First-principles data

According to r²SCAN+rVV10, rhombohedral Ga₂Se₂Te (space group R3̄m, No. 166) (+1% biaxial strain in the (0001) plane, other dimensions held) (remark: without LO-TO splitting) has a highest zone-center phonon of 231 cm-1.